Computed values

compound; system; functional; remark; migration barrier [eV]
baddeleyite (zirconium oxide); diffusion of interstitial Cr, path: the lowest for long-range travel along one line, charge +3; r2SCAN; not checked against measurements; 2.29